Calculated properties

TASK gives an O vacancy near the interface of nitrided SiO2 on Si0.75Ge0.25(110) strained to Si (0.6 Å into the amorphous SiO2 from interface 1, at a site bonded to 2 Si) (remark: one site in one model; shallow levels aren't counted) an equilibrium defect charge state across the full band gap of Si₀.₇₅Ge₀.₂₅ of 0.00 e.